r2SCAN predicts that a substitutional F impurity at the O site next to a substitutional Ge impurity at the Si site in alpha-quartz SiO<sub>2</sub> (charge +1, atom: O with 1 Si at 1.65 Å and 1 Ge at 1.70 Å, 1.7 Å from the defect) has a net Bader charge on O in the ground state of -1.40 e and a defect-induced change in the Bader charge on oxygen of 0.23 e. r2SCAN predicts that the 11 O atoms (those within 4 Å of the defect) at an O vacancy (charge +2; the missing O was bonded to 3 In and 1 Ga; nearest metals Ga at 2.2 Å, In at 2.2 Å, In at 2.3 Å, In at 2.6 Å and Ga at 3.4 Å) in InGaZnO<sub>4</sub> in the amorphous phase (remark: not checked against measurements; a learned potential made the glass; without the cell's charged background, about 0.2 eV higher per unit of positive charge) has a mean O 1s binding energy shift in the initial-state approximation, relative to the same atoms without the defect of 0.25 eV. RPBE//r²SCAN+rVV10 gives the reaction Cl* + H* → HCl(g) (recombinative desorption) at neighbouring atoms of two dimers in one row (Ge-Cl and Ge-H) on Ge(001)-(2×1) with no spectator adsorbates around the reaction site (surface cell area 2.56 nm²) (remark: r2SCAN+rVV10 missed its lab check on barriers) an activation energy E<sub>a</sub> of 1.20 eV, a reverse reaction barrier relative to the adsorbed product state of 0.06 eV and a ΔE‡_overall, largest rise from any state to a subsequent one, desorption step included of 1.20 eV. LAK on r²SCAN geometries predicts that an In atom (neighbours O at 2.00, 2.10, 2.20, 2.22 and 2.30 Å; nearest metal In at 3.18 Å; 2.34 Å from the defect) at an O vacancy (charge +1; the missing O was bonded to 3 In and 1 Ga; nearest metals Ga at 1.9 Å, In at 2.3 Å, In at 2.5 Å, In at 2.8 Å and In at 3.5 Å) in amorphous oxide with a metal composition of In:Ga:Zn = 10:1:1 (remark: not checked against measurements; a learned potential made the glass; the isotropic part lacks core polarization; this form is never the stable one in HSE06) has a ¹¹⁵In Fermi contact hyperfine coupling of 91.0 MHz, a smallest-magnitude principal value of the ¹¹⁵In hyperfine tensor of 68.0 MHz, a principal ¹¹⁵In hyperfine coupling constant of intermediate magnitude of 72.0 MHz and a largest-magnitude principal value of the ¹¹⁵In hyperfine tensor of 134 MHz.